formula; space group; theory; remark; result
Co7MnNi2; P3m1, no. 156; PBEsol; doubtful; formation energy 0.01 eV per atom
ScAl3N4; P-43m, no. 215; LDA; -; bulk modulus 193 GPa
NaLaZr2O6; C2/c, no. 15; HSE06; -; volume 17.0 Å³ per atom
LuIrFeB2; I-4m2; HISS; -; calculated band gap 0.00 eV